Calculations on As incorporated on the O sublattice (site 3 of 4) in tetragonal Li2B4O7 in No. 110 (on 1 of 28 sublattice sites) with DSH yield a calculated HOMO-LUMO gap of 4.590 eV, a total spin magnetic moment of the cell of 1 Bohr magnetons and a maximum local spin moment of 0.257 Bohr magnetons.
Calculations on a substitutional Mo impurity in t-Se (x_Mo = 5.56%) with r2SCAN+rVV10 yield a calculated HOMO-LUMO gap of 0.000 eV.
Calculations on vanadium incorporated on the Y sublattice in rhombohedral yttrium scandium oxide (Y3ScO6) in No. 148 (on 1 of 12 sublattice sites) with DFT (PBEsol) yield a calculated HOMO-LUMO gap of 0.514 eV.
With DD-PBE0, we obtain for Sb substituting for Ti in Cs2Ag2TiS4 in P42/mcm (1 in 4) a calculated HOMO-LUMO gap of 1.292 eV, a total spin magnetic moment of the cell of 1 Bohr magnetons and a maximum local spin moment of 0.161 Bohr magnetons.